Ca2Ir4ZnGa3 (P-4m2, No. 115), neutral antisite Ga on the Ir sublattice (Ga_Ir) (site 3 of 3), 30-atom supercell
functional: r2SCAN
DOS within ~0.4 eV of EF: 0.418 states/eV per atom